[WC] (110) tetragonal Zr2CN surface (space group P4/mmm), 7.0 Å thick layer (remark: doubtful: it includes the strain energy of another functional's geometry): surface energy = 1.68 J m-2
[MACE-MPA-0 (machine-learned potential)] Y2Hf2O7 (space group C2/m), (010) surface, 4.7 Å film: surface energy = 1.35 J m-2
[GGA-PBE] (111) Pd surface, 13.7 Å thick layer: surface energy = 1.34 J m-2 [lab value: Pd (fcc, Fm-3m): mean surface energy = 2.1 J/m²]
[WC] (110) zinc-blende AlP surface, 5.8 Å thick layer (remark: doubtful: it includes the strain energy of another functional's geometry): surface energy = 1.05 J m-2
[GGA-PBEsol] (111) Rh surface, 10.9 Å thick layer: surface energy = 2.44 J m-2
[GGA-PBEsol] (001) orthorhombic perovskite BaZrS3 surface, 6.9 Å thick layer: surface energy = 0.54 J m-2
[PET-OMat-S (machine-learned potential)] (010) orthorhombic Ta2NbWMo2 surface (space group Cmm2), 4.6 Å thick layer: surface energy = 2.48 J m-2
[SCAN] (11-20) rhombohedral Sn2STe surface (space group R-3m), 6.4 Å thick layer (remark: doubtful: it includes the strain energy of another functional's geometry): surface energy = 0.45 J m-2
[GGA-PBE] Sn3CGe2 (space group P3m1), (11-20) surface, 4.1 Å film (remark: doubtful: it includes the strain energy of another functional's geometry): surface energy = 0.43 J m-2
[Stillinger-Weber (force field)] (010) monoclinic Hg3S2Se surface (space group Cm), 19.0 Å thick layer: surface energy = 0.60 J m-2
[GGA-PBE] (11-20) trigonal TaWC surface (space group P3m1), 4.6 Å thick layer (remark: doubtful: it includes the strain energy of another functional's geometry): surface energy = 3.55 J m-2
[SevenNet-l3i5 (machine-learned potential)] cuprite (Cu2O), (111) facet, 9.8 Å thick layer: surface energy = 0.80 J m-2
[GGA-PBE] (110) cubic BP surface, 20.9 Å thick layer: surface energy = 1.96 J m-2
[PET-OMAD-S+D3(BJ) (machine-learned potential)] (110) cubic AlN surface (space group F-43m), 6.2 Å thick layer: surface energy = 2.82 J m-2
[PET-OMat-S (machine-learned potential)] (11-20) hexagonal CrSe surface (space group P6_3/mmc), 5.5 Å thick layer (remark: not the ground state): surface energy = 0.50 J m-2
[ADP (force field)] (110) cubic Cr surface (space group Im-3m), 16.1 Å thick layer: surface energy = 2.20 J m-2 [lab value: Cr (Im-3m): mean surface energy = 2.3 J/m² (solid-vapor, at the melting point)]
[MACE-MPA-0 (machine-learned potential)] (001) monoclinic HfNbO4 surface (space group P2_1/c), 8.0 Å thick layer: surface energy = 0.95 J m-2
[DFT-LDA] (0001) α-quartz BeF2 surface (space group P3_121), 8.7 Å thick layer (remark: doubtful: it includes the strain energy of another functional's geometry): surface energy = 1.05 J m-2
[r2SCAN meta-GGA] galena (PbS), (110) facet, 12.5 Å thick layer (remark: doubtful: it includes the strain energy of another functional's geometry): surface energy = 0.32 J m-2
[GGA-PBEsol] (110) cubic BeAlB surface (space group F-43m), 3.5 Å thick layer: surface energy = 1.89 J m-2
[GGA-PBEsol] (100) orthorhombic LiIr3 surface (space group Imm2), 4.0 Å thick layer: surface energy = 2.87 J m-2
[r2SCAN+D4] (110) tetragonal Au3CuIn2 surface (space group P4mm), 7.5 Å thick layer (remark: doubtful: it includes the strain energy of another functional's geometry): surface energy = 0.68 J m-2
[GGA-PBEsol] Cd2Be2S3Te (space group P3m1), (11-20) surface, 3.9 Å film (remark: doubtful: it includes the strain energy of another functional's geometry): surface energy = 0.19 J m-2
[GGA-PBE] (11-20) rhombohedral BaSnF6 surface (space group R-3), 7.6 Å thick layer: surface energy = 0.14 J m-2
[PET-OMAD-S (machine-learned potential)] TiVW2N2 (space group Imm2), (100) surface, 4.2 Å film: surface energy = 1.86 J m-2
[DFT-LDA] (11-20) trigonal InGaAlAs3 surface (space group P3m1), 4.1 Å thick layer: surface energy = 0.63 J m-2
[r2SCAN meta-GGA] (110) B2 RuTi surface, 4.4 Å thick layer (remark: doubtful: it includes the strain energy of another functional's geometry): surface energy = 2.60 J m-2
[GGA-PBEsol] B20 NiSi (space group P213), (001) surface, 6.7 Å film: surface energy = 1.13 J m-2
[GGA-PBE] (100) orthorhombic CoAgIr surface (space group Imm2), 4.0 Å thick layer (remark: doubtful: it includes the strain energy of another functional's geometry): surface energy = 2.29 J m-2
[MACE-MPA-0 (machine-learned potential)] (100) monoclinic WMo4 surface (space group C2/m), 19.4 Å thick layer: surface energy = 3.15 J m-2
[SevenNet-l3i5 (machine-learned potential)] (100) orthorhombic NbVO5 surface (space group Pmn2_1), 7.4 Å thick layer: surface energy = 0.39 J m-2
[BKS (force field)] (100) α-cristobalite SiO2 surface, 5.0 Å thick layer: surface energy = 1.91 J m-2 [lab value: SiO2 (amorphous, fused silica): mean surface energy = 0.3 J/m² (approximate, solid-vapour)]